First-principles data

Crystal; System; Method; Remark; Result
Si dangling bond with three Si back-bonds near the SiO2/Si0.75Ge0.25(001) interface, the Si0.75Ge0.25 strained to Si; 0.8 Å into the Si0.75Ge0.25 from interface 2, total charge 0, reaction: Si• + H2O → Si-OH + H; LC-ωPBE; "one path at one site in one model; the bonds that change differ from those named; the released atom ends up bonded, not free; the reactants have a lower arrangement; not checked against measurements"; initial-state energy on the reaction path, measured from the bare neutral dangling bond and isolated H2O 0.36 eV
a-InZnO (In:Zn = 1:1); "O atom (bonded to 1 In and 3 Zn; 3.69 Å from the defect) at interstitial H (charge +1; as a hydroxyl; nearest metals Zn at 2.4 Å, Zn at 2.6 Å, In at 2.6 Å, In at 2.8 Å and In at 3.0 Å)"; HSE06 on r2SCAN geometries; "such values missed their lab check; a learned potential made the glass"; ¹⁷O quadrupole coupling C_Q (eQV_zz/h) -1.87 MHz
a-InGaZnO (In:Ga:Zn = 1:1:2); "Zn atom (neighbours O at 1.97, 1.97 and 1.99 Å; H at 1.65 Å; nearest metal Zn at 2.78 Å; 1.65 Å from the defect) at an O vacancy holding one H (charge -1; as H on metal; the missing O was bonded to 1 In, 1 Ga and 2 Zn; nearest metals Zn at 1.9 Å, Zn at 1.9 Å, In at 2.5 Å, Ga at 2.9 Å and In at 3.4 Å)"; r2SCAN meta-GGA; "not checked against measurements; a learned potential made the glass; it may ionize in a larger cell; metals trap two of the electrons, and in HSE06 such forms are almost never as stable as charge +1; includes a lasting rearrangement of the glass; without the cell's charged background, about 0.2 eV higher per unit of positive charge; with the core hole its sign may differ"; "Zn 1s binding energy shift without final-state effects, relative to the Zn average in the defect-free film 0.81 eV; Zn 1s BE shift (initial state only, same atom, defective minus pristine) 0.73 eV"
V_O near the a-HfO2/a-InGa3Zn2O8 interface; z = 5.5 Å into a-HfO2 (z = 0 at interface 2), bonding neighbors: 4 Hf; HSE06 hybrid DFT; "one site in one model; one charge is only metastable; a nearby site is lower; a lower state of another sort isn't counted; a lower structure may be missing; this method missed its lab check; includes rebonding"; "charge transition level above the a-InGa3Zn2O8 VBM for +1 → +2, at the fixed geometry of the initial charge state 1.84 eV; ionic relaxation energy in charge state +2 after a vertical transition from charge state +1 1.26 eV; configuration coordinate displacement ΔQ for the +2/+1 transition 15.5 amu^½ Å"
organosilicate glass (SiCOH) with two methyl groups to three Si (modelled as Si27C18O45H54); one triplet O2 molecule, at one cell's lowest site, centred 3.13 Å from the nearest atom of the undisturbed glass, closest contact O to H 2.70 Å, at rest; r2SCAN+rVV10; "the glass is a bond-switching model; the search can miss sites where the gas takes an electron or reacts"; "highest harmonic frequency of the guest (host atoms fixed) 1640 cm^-1; harmonic vibrational frequency of the guest's 2nd highest mode with the glass atoms frozen 80 cm^-1; 3rd highest harmonic normal-mode frequency of the gas species with the glass network fixed 80 cm^-1; 4th highest guest harmonic frequency in the frozen-host approximation 60 cm^-1; 5th highest guest harmonic frequency in the frozen-host approximation 50 cm^-1; 6th highest guest harmonic frequency in the frozen-host approximation 40 cm^-1"
gas-phase dissociative electron attachment e⁻ + NEt → CH3CHN⁻ + H; parent molecule: ethylnitrene; PBE0-D3(BJ)//ωB97X-D3(BJ); not checked against measurements; thermochemical reaction threshold ΔE(0 K) 0.82 eV
OH/H-terminated Si(100)-(2×1) (one of each per dimer, all OH on the same side of the dimer row); "surface Si atom (bonded to H and 2 Si, and to C of the adsorbate; 1.4 Å below the adsorbate-free surface's top heavy atom) beside reacted CF3COOH (inserted into a surface Si-Si bond), θ = 0.85 nm⁻²"; r2SCAN+rVV10; other products may be lower; "bond distance R(Si–H) 1.49 angstrom; shortest Si–Si bond 2.34 angstrom; largest bonded Si–Si distance 2.36 angstrom; r(Si_surf–C_ads) 1.97 angstrom"
interstitial H in a stack of amorphous HfO2 between TaN(001) electrodes with 4.8 extra O per nm²; interface 1, 3.2 Å on the electrode side, density per area 8.0×10¹³ cm⁻²; r2SCAN meta-GGA; "one site in one model; includes a wider rearrangement of the stack; not checked against measurements"; defect formation energy at the electrode Fermi level, referenced to H2 molecules 0.62 eV